First-principles data

FePtNi in P3m1, on the lattice of FeCoNi / PBEsol (remark: doubtful) / N(E) within ~0.2 eV of EF: 0.938 states/eV per atom / avg. Fermi velocity vF: 3.746 10⁵ m/s / spin polarisation near the Fermi level: -16.23 %
LaY2AlO6 in P3m1, on the lattice of LaY2ScO6 / PBEsol / computed Eg^dir: 3.041 eV
Ca₃SiS in No. 156, at a pressure of 2 GPa / PBE+SOC / computed Eg^dir: 0.774 eV
Cu5CoSn2 in Pmm2, at 2.5 GPa / PBE / unit-cell parameter a: 4.293 angstrom / cell parameter along the b axis: 5.354 angstrom / unit-cell edge length c: 4.843 angstrom / mass density: 9.161 g/cm³ / average nearest-neighbor distance ⟨dNN⟩: 2.595 angstrom / d_min(Cu–first shell): 2.565 angstrom
ZrMoIr₂Si₂ in No. 26, at a pressure of 8 GPa / r²SCAN / N(E) within ~0.4 eV of EF: 0.413 states/eV per atom
Mg₂AsI in No. 160 / PBE / wavenumber of the lowest-lying optical phonon at the Brillouin zone centre (negative if imaginary): 41.90 1/cm
In₃GaTeSe₃ in No. 8, +1% uniaxial deformation along [001] / LDA / strain-induced change in total energy: 0.516 meV per atom / longitudinal stress in uniaxial tension (+) or compression (−): 0.571 GPa
WCrO4 in Cmmm, +1.5% uniaxial strain along [001] / LAK / N(E) within ~0.4 eV of EF: 0.163 states/eV per atom / maximum atom-resolved spin moment: 2.852 μ_B
MnBi₂Te₄, 2D sheet / SCAN / electron affinity: 4.06 eV
RuGe in No. 221, same cell size and shape as RuSi / LDA / speed of sound (longitudinal, polycrystalline): 6.764 km/s / vt (polycrystal): 3.297 km/s / θD^el: 479.6 K
tungsten disulfide in No. 194, (0001)-plane biaxial strain: +0.8% / GW (G₀W₀@LDA) / computed VBM–CBM gap: 1.35 eV [experiment: unstrained WS2 (2H, P63/mmc): band gap = 1.3 eV (bulk)]
Na₂TaNbO₆ in No. 25, at a pressure of 6 GPa / PBEsol (remark: doubtful) / average electron effective mass: 0.40 m0
PbSi₅C₆ in No. 156 / GFN1-xTB (tight binding) / cell volume per atom: 12.2 Å^3/atom
zirconium titanate in No. 11, (100)-plane biaxial strain: +0.75% / PBE / cell volume per atom: 11.3 Å^3/atom
Si₃C₂Ge in No. 119 / PET-MAD-S 1.6 (machine-learned potential) / wavenumber of the lowest-lying optical phonon at the Brillouin zone centre (negative if imaginary): 163.1 1/cm
Nb₈C₅N in No. 65, (010)-plane biaxial strain: -1% / PET-OMat-S (machine-learned potential) / cell volume per atom: 12.5 Å^3/atom
MnFe₂PdNi₂ in No. 8, under biaxial strain of +2.4% in the (001) plane, other dimensions fixed / PBEsol / net spin moment: 1.74 μ_B/atom
HfPtS₄ in No. 10 / GLLB-SC (remark: doubtful: the k-points may have missed a band edge, or a crossing of bands) / average electron effective mass: 0.42 m0
InGaS₂ in No. 140, starting from the I4/mcm structure / LDA / computed VBM–CBM gap: 0.00 eV
Ba3Sn2 in P43212, -1% uniaxial strain along [001] / LDA / hole eff. mass (directional harmonic avg.): 0.793 m0 / strain-induced change in total energy: 0.643 meV per atom / longitudinal stress in uniaxial tension (+) or compression (−): -0.528 GPa
Ga₇YP₈ in No. 156 / PBEsol / hole eff. mass (directional harmonic avg.): 0.328 m0
spinel magnesium orthosilicate, +1.8% [001]/[110] shear strain / PBE / average electron effective mass: 0.38 m0
HfTiGe₂O₈ in No. 21 / vdW-DF-cx / computed Eg^dir: 2.975 eV
LiAg₂Ge in No. 225 / PBE / N(E) within ~0.2 eV of EF: 0.252 states/eV per atom / avg. Fermi velocity vF: 9.969 10⁵ m/s / polarization-averaged intraband plasma energy: 6.236 eV / ⟨ρλ⟩ (orientational average): 12.54 10⁻¹⁶ Ω m²